Computed values

monoclinic KNaTl2O2 [Cm]; MACE-MPA-0 (machine-learned potential); polycrystalline shear modulus in the Voigt-Reuss-Hill approximation: 11.27 GPa; modulus of elasticity (Hill average): 28.89 GPa; ν (Hill average): 0.282; speed of sound (longitudinal, polycrystalline): 2.479 km s⁻¹; transverse acoustic velocity vT in polycrystalline form: 1.367 km s⁻¹; Debye temperature from elastic constants: 159.3 K
TaGaAl2 [I4/mmm]; PET-OMat-S (machine-learned potential); polycrystalline shear modulus in the Voigt-Reuss-Hill approximation: 74.66 GPa; modulus of elasticity (Hill average): 187.6 GPa; elastic constant C11: 201.6 GPa; elastic constant C12: 125.0 GPa; elastic constant C13: 65.81 GPa; elastic constant C33: 237.8 GPa
monoclinic Na3ZnF6 [C2/m]; PET-MAD-S 1.6 (machine-learned potential); polycrystalline shear modulus in the Voigt-Reuss-Hill approximation: 19.57 GPa; modulus of elasticity (Hill average): 52.16 GPa; ν (Hill average): 0.333; speed of sound (longitudinal, polycrystalline): 4.862 km s⁻¹; transverse acoustic velocity vT in polycrystalline form: 2.434 km s⁻¹; Debye temperature from elastic constants: 350.4 K
monoclinic CsHBrI [Pm]; PBEsol; polycrystalline shear modulus in the Voigt-Reuss-Hill approximation: 3.96 GPa; modulus of elasticity (Hill average): 10.11 GPa; ν (Hill average): 0.277; speed of sound (longitudinal, polycrystalline): 1.927 km s⁻¹; transverse acoustic velocity vT in polycrystalline form: 1.070 km s⁻¹
Au4Se4BrCl3 [P1]; HSE06+D3(BJ); polycrystalline shear modulus in the Voigt-Reuss-Hill approximation: 11.34 GPa; modulus of elasticity (Hill average): 29.61 GPa; Γ-point frequency of the computational cell's topmost phonon branch: 360.5 cm^-1; excess enthalpy over a mechanical mixture of P-1 AuSeCl and P-1 AuSeBr: 0.688 meV atom⁻¹; ν (Hill average): 0.305; speed of sound (longitudinal, polycrystalline): 2.416 km s⁻¹
hexagonal ZrNbVN3 [P6322]; MACE-MPA-0 (machine-learned potential); polycrystalline shear modulus in the Voigt-Reuss-Hill approximation: 107.3 GPa; modulus of elasticity (Hill average): 284.9 GPa; elastic constant C11: 414.6 GPa; elastic constant C12: 185.2 GPa; elastic constant C13: 200.1 GPa; elastic constant C33: 489.9 GPa
monoclinic Ba3Zn2P4 [C2/m]; PBEsol; polycrystalline shear modulus in the Voigt-Reuss-Hill approximation: 32.44 GPa; modulus of elasticity (Hill average): 80.36 GPa; ν (Hill average): 0.239; speed of sound (longitudinal, polycrystalline): 4.365 km s⁻¹; transverse acoustic velocity vT in polycrystalline form: 2.558 km s⁻¹; Debye temperature from elastic constants: 289.5 K
Mg2Sn4Te2SSe3 [Cm]; MACE-MPA-0 (machine-learned potential); polycrystalline shear modulus in the Voigt-Reuss-Hill approximation: 15.14 GPa; modulus of elasticity (Hill average): 39.94 GPa; ν (Hill average): 0.319; speed of sound (longitudinal, polycrystalline): 3.264 km s⁻¹; transverse acoustic velocity vT in polycrystalline form: 1.681 km s⁻¹; Debye temperature from elastic constants: 186.7 K
cubic Cs2CdSnBr6 [Fm-3m]; BEEF-vdW; polycrystalline shear modulus in the Voigt-Reuss-Hill approximation: 9.55 GPa; modulus of elasticity (Hill average): 24.86 GPa; elastic constant C11: 37.78 GPa; elastic constant C12: 12.48 GPa; elastic constant C44: 7.90 GPa
monoclinic Ag3C3N3Te2S [Cm]; PET-MAD-S 1.6 (machine-learned potential); polycrystalline shear modulus in the Voigt-Reuss-Hill approximation: 5.01 GPa; modulus of elasticity (Hill average): 14.05 GPa; Γ-point frequency of the computational cell's topmost phonon branch: 2177 cm^-1; excess enthalpy over a mechanical mixture of R3m AgCNS and R3m AgCNTe: 4.461 meV atom⁻¹; ν (Hill average): 0.402; speed of sound (longitudinal, polycrystalline): 2.944 km s⁻¹
monoclinic Mg6SSe5 [C2/m]; PET-OMat-S+D3(BJ) (machine-learned potential); polycrystalline shear modulus in the Voigt-Reuss-Hill approximation: 47.89 GPa; modulus of elasticity (Hill average): 116.3 GPa; ν (Hill average): 0.214; speed of sound (longitudinal, polycrystalline): 5.685 km s⁻¹; transverse acoustic velocity vT in polycrystalline form: 3.429 km s⁻¹; Debye temperature from elastic constants: 419.6 K
monoclinic BeAlSiPN2 [Cc]; PET-OMat-S+D3(BJ) (machine-learned potential); polycrystalline shear modulus in the Voigt-Reuss-Hill approximation: 101.4 GPa; modulus of elasticity (Hill average): 251.6 GPa; Γ-point frequency of the computational cell's topmost phonon branch: 759.8 cm^-1; excess enthalpy over a mechanical mixture of Cc BeAlSiN3 and Cc BeAlSiP3: 182.6 meV atom⁻¹; ν (Hill average): 0.241; speed of sound (longitudinal, polycrystalline): 9.899 km s⁻¹